PET-OMat-S (machine-learned potential) predicts that a two-dimensional (2D) nanosheet of PtSe$_2$Br$_2$ (C2/m, #12) (number of layers: 1) (remark: doubtful: it includes the strain energy of another functional's geometry) has a ΔH$_f$ of -0.39 eV atom⁻¹.

r²SCAN predicts that TiWB$_2$ (Pmc2$_1$, #26) has a ΔH$_f$ of -0.82 eV atom⁻¹.

LDA+SOC predicts that ZrAu (P4/mmm, #123) (remark: doubtful: it includes the strain energy of another functional's geometry) has a ΔH$_f$ of -0.56 eV atom⁻¹.

r²SCAN predicts that YFeF6 (Fm-3m) has a ΔH$_f$ of -3.49 eV atom⁻¹.

HSE06 gives BaFeRhP2 (I-4m2) (remark: doubtful: it includes the strain energy of another functional's geometry) a ΔH$_f$ of -0.75 eV atom⁻¹.

PET-OMat-S (machine-learned potential) gives Ca$_2$Pd$_3$Al$_4$Ge (P$\bar{4}$m2, #115) a ΔH$_f$ of -0.67 eV atom⁻¹.

mBEEF gives Cd$_2$Cu$_3$Ga (P6$_3$/mmc, #194) (remark: doubtful: it includes the strain energy of another functional's geometry) a ΔH$_f$ of -0.09 eV atom⁻¹.

SCAN+rVV10 gives In$_2$Ga$_2$AsSb$_3$ (P3m1, #156) (remark: doubtful: it includes the strain energy of another functional's geometry) a ΔH$_f$ of -0.10 eV atom⁻¹.

r²SCAN+D3(BJ) gives a two-dimensional (2D) nanosheet of Ta$_7$Se$_{12}$ (C2/m, #12) (number of layers: 1) a ΔH$_f$ of -0.86 eV atom⁻¹.

PBEsol gives InYZn (P$\bar{6}$2m, #189) a ΔH$_f$ of -0.48 eV atom⁻¹.

PBEsol gives Au$_4$Ag$_3$In$_2$ (C2/m, #12) a ΔH$_f$ of -0.13 eV atom⁻¹.

PBEsol predicts that Rb2KNb3O9 (P3m1) has a ΔH$_f$ of -2.56 eV atom⁻¹.

r²SCAN gives Zr$_3$Pd$_2$Al (P4/mmm, #123) (remark: doubtful: it includes the strain energy of another functional's geometry) a ΔH$_f$ of -0.56 eV atom⁻¹.

MS1 gives B$_8$As$_3$P$_5$ (Cm, #8) a ΔH$_f$ of -0.36 eV atom⁻¹.

RPA@r²SCAN predicts that Cd3HgS4 (Pm-3m) has a ΔH$_f$ of -0.60 eV atom⁻¹.

HSE06 predicts that Co5Te6 (R-3) (remark: doubtful: a missing or small moment may come from starting with too little spin, or none) has a ΔH$_f$ of -0.02 eV atom⁻¹.

rMS-RPBEl gives DyCd (Pm-3m) (remark: doubtful: it includes the strain energy of another functional's geometry) a ΔH$_f$ of -0.24 eV atom⁻¹.

HSE06 predicts that Zr$_3$Fe$_2$Cu (P4/mmm, #123) (remark: doubtful: it includes the strain energy of another functional's geometry) has a ΔH$_f$ of 0.13 eV atom⁻¹.

PBEsol+D3 gives Cs$_2$MgSn (Cmcm, #63) a ΔH$_f$ of -0.20 eV atom⁻¹.

HSE06 predicts that Sn$_2$Si$_3$C$_2$Ge$_3$ (I$\bar{4}$m2, #119) (remark: doubtful: it includes the strain energy of another functional's geometry) has a ΔH$_f$ of 0.43 eV atom⁻¹.

r²SCAN+rVV10 gives Hf$_4$NiPd$_7$Sn$_4$ (P$\bar{4}$3m, #215) a ΔH$_f$ of -0.70 eV atom⁻¹.

vdW-DF2 gives tetragonal indium sulphide (remark: doubtful: it includes the strain energy of another functional's geometry) a ΔH$_f$ of -0.70 eV atom⁻¹. Measurements on In2S3 (I41/amd) find a formation enthalpy of -355.6 kJ/mol, or -0.7371 eV/atom (298 K).

r²SCAN+D4+SOC predicts that CdHg$_2$Te$_3$ (I$\bar{4}$m2, #119) (remark: doubtful: it includes the strain energy of another functional's geometry) has a ΔH$_f$ of -0.31 eV atom⁻¹.

GAM gives SrLaGaO4 (I4mm) (remark: doubtful: it includes the strain energy of another functional's geometry) a ΔH$_f$ of -2.37 eV atom⁻¹.